Calculated properties

## clean m-HfO2(001), surface O atom (bonded to 2 Hf, and to Al of the adsorbate; 0.1 Å above the adsorbate-free surface's top heavy atom) beside intact adsorbed AlMe2Cl, coverage 0.95 per nm²
PBEsol ΔSCF on r²SCAN+rVV10 geometries results
remark: its lab check passed, but had no case like this; the surface is metastable, as it has a lower form; a bond of the surface opens
O 1s core-level binding energy (CLBE, from the surface's pre-adsorption vacuum level, aligned to one measured peak): 536.22 eV
O 1s core-level shift with respect to the substrate line: 0.03 eV

## amorphous Si3N4 slab terminated by NH2 (4.3 nm⁻²) and NH (4.3 nm⁻²), O atom (in a molecule with no bond to the surface; bonded to C; accepting an H bond from N) of intact adsorbed acetic acid, coverage 0.86 per nm²
r²SCAN ΔSCF on r²SCAN+rVV10 geometries results
remark: its lab check passed, but had no case like this; one small patch, and a learned potential made the glass; the surface is metastable, as it has a lower form
O 1s core-level binding energy (CLBE, from the surface's pre-adsorption vacuum level, aligned to one measured peak): 535.91 eV

## amorphous InGaZnO4 with 6.9 OH groups/nm², surface O atom (bonded to H and In; accepting an H bond from F; 0.2 Å above the adsorbate-free surface's top heavy atom) beside intact adsorbed HF, coverage 0.86 per nm²
r²SCAN ΔSCF on r²SCAN+rVV10 geometries results
remark: its lab check passed, but had no case like this; one small patch, and a learned potential made the glass; the surface is metastable, as it has a lower form; at best metastable, as a reacted form is lower; a bond of the surface opens
O 1s core-level binding energy (CLBE, from the surface's pre-adsorption vacuum level, aligned to one measured peak): 536.41 eV
O 1s core-level shift with respect to the substrate line: 1.87 eV
initial-state contribution to the substrate-referenced oxygen 1s binding-energy shift: 0.35 eV
final-state (screening) contribution to the O 1s binding energy shift from the substrate line: 1.52 eV

## clean (010)-oriented NiSi surface (Pnma convention, b shorter than a and c), O atom (bonded to H and Si, and to Si of the surface) of intact adsorbed SiMe3(OH), coverage 0.89 per nm²
RPBE ΔSCF on r²SCAN+rVV10 geometries results
remark: its lab check passed, but had no case like this; the thin slab distorts; the surface is metastable, as it has a lower form
O 1s BE (vs. EF, one-point calibration to experiment): 533.37 eV

## α-cristobalite SiO2(101) with 4.9 single silanols per nm², surface O atom (bonded to H and Si, and to Sr of the adsorbate; 0.4 Å below the adsorbate-free surface's top heavy atom) beside intact adsorbed Sr(C5Me5)2, coverage 0.61 per nm²
PBEsol ΔSCF on r²SCAN+rVV10 geometries results
remark: its lab check passed, but had no case like this; at best metastable, as a reacted form is lower
O 1s core-level binding energy (CLBE, from the surface's pre-adsorption vacuum level, aligned to one measured peak): 537.20 eV
O 1s core-level shift with respect to the substrate line: -0.74 eV

## (110) surface of tungsten with a 2×1 superstructure of oxygen in threefold hollows at half-monolayer coverage, O atom (in C5MoO5; bonded to C; one of 5 alike) of reacted Mo(CO)6 (split into C5MoO5 (on O) and CO (on W)), coverage 0.88 per nm²
RPBE ΔSCF on r²SCAN+rVV10 geometries results
remark: its lab check passed, but had no case like this; other products may be lower
O 1s BE (vs. EF, one-point calibration to experiment): 532.44 eV

## bare α-Al2O3 (0001) substrate, surface O atom (bonded to 2 Al, and to Si of the adsorbate; 0.1 Å above the adsorbate-free surface's top heavy atom) beside reacted SiMe2Cl2 (split into C2H6ClSi (on O) and Cl (on Al)), coverage 0.73 per nm²
PBEsol ΔSCF on r²SCAN+rVV10 geometries results
remark: its lab check passed, but had no case like this; other products may be lower
O 1s core-level binding energy (CLBE, from the surface's pre-adsorption vacuum level, aligned to one measured peak): 537.03 eV
O 1s core-level shift with respect to the substrate line: 1.57 eV

## clean Si-Co-Si trilayer-terminated CoSi2(111), O atom (in O3Ru; bonded to Ru, and to Si of the surface; O-Ru 2.10 Å, O-surface Si 1.58 Å) of reacted RuO4 (split into O3Ru (on Co and Si) and O (on Co and Si)), coverage 0.91 per nm²
PBEsol ΔSCF on r²SCAN+rVV10 geometries results
remark: its lab check passed, but had no case like this; other products may be lower
O 1s BE (vs. EF, one-point calibration to experiment): 529.16 eV

## Ir(111)-(2×2) with 0.25 ML of O in fcc sites, O atom (bonded to C and Ti) of intact adsorbed Ti(OMe)4, coverage 0.98 per nm²
r²SCAN ΔSCF on r²SCAN+rVV10 geometries results
remark: its lab check passed, but had no case like this; a bond of the surface opens
O 1s BE (vs. EF, one-point calibration to experiment): 531.27 eV

## fluorinated wurtzite-phase ZnO(10-10) carrying 11.9 F/nm², surface O atom (bonded to O and 2 Zn; 2.2 Å below the adsorbate-free surface's top heavy atom; one of 2 alike) beside reacted F2 (split into 2 × F (on Zn)), coverage 0.75 per nm²
r²SCAN ΔSCF on r²SCAN+rVV10 geometries results
remark: its lab check passed, but had no case like this; the surface is metastable, as it has a lower form; other products may be lower; less sure, as electrons probably drifted into a level that the hole pulls down
O 1s core-level binding energy (CLBE, from the surface's pre-adsorption vacuum level, aligned to one measured peak): 538.63 eV
O 1s core-level shift with respect to the substrate line: 1.46 eV
final-state (screening) contribution to the O 1s binding energy shift from the substrate line: 0.60 eV

## pristine C54 TiSi2(001), O atom (bonded to Mo, and to Ti of the surface) of intact adsorbed MoOCl4, coverage 0.64 per nm²
r²SCAN ΔSCF on r²SCAN+rVV10 geometries results
remark: its lab check passed, but had no case like this; the thin slab distorts; the surface is metastable, as it has a lower form; partly dissociated, with a bond stretched by over 18%; at best metastable, as a reacted form is lower
O 1s BE (vs. EF, one-point calibration to experiment): 529.26 eV

## TiN(001)/ZrO2(010)/TiN(001) heterostructure with ZrO2 in the monoclinic phase, O atom (bonded to 1 Al at 1.89 Å, 3 Zr at 2.19 to 2.38 Å and 1 Ti at 2.23 Å; bonded to the added Al; 2.2 Å into the monoclinic ZrO2(010) from the electrode's outer plane) at Al on N's site (2.4 Å into the monoclinic ZrO2(010) from the electrode's outer plane) in a stack
LAK ΔSCF on r²SCAN geometries results
remark: atoms' shifts narrowly missed their lab check; one small model of the interface; the stack has a lower, rebuilt form; includes a wider rearrangement of the stack; atoms move off their sites; the stack's own moments are left out; the oxide's binding energies are probably too high
Fermi-level-referenced O 1s binding energy (calibrated with one measured line): 531.75 eV